Calculated properties

* Bi6Te7S (Cm, #8): PET-OMat-S (machine-learned potential) (remark: doubtful: it includes the strain energy of another functional's geometry) alloy formation enthalpy from the R-3m parent compounds Bi3Te4 and Bi3S4 13.51 meV atom⁻¹